yttrium lutetium lanthanum oxide YLuLa$_6$O$_2$ (P4/mmm, tetragonal), 1/1 superlattice by DFT-HSE06 → theoretical bandgap energy 0.00 eV
silver indium sulfide AgInS$_2$ (R$\bar{3}$m, rhombohedral) by DFT-PBEsol → formation energy -0.40 eV/atom